At the DFT-HSE06 level, Y2AgGa (Amm2) shows a calculated energy gap of 0.0 eV.
According to DFT-r2SCAN, InAlN2 (P3m1) (at 5 GPa) has a calculated energy gap of 1.5 eV. In experiments on Al0.5In0.5N (alloy, wurtzite, P63mc), the optical gap is 2.56 eV (film, sputtered on sapphire, degenerate n-type 10^20-10^21 cm-3, Burstein-Moss shifted).
According to DFT-PBEsol, Sn2GeSi (Cm) has a calculated energy gap of 0.0 eV.
At the optPBE-vdW level, Zn4InHg3Al4 (I4mm) shows a calculated energy gap of 0.0 eV.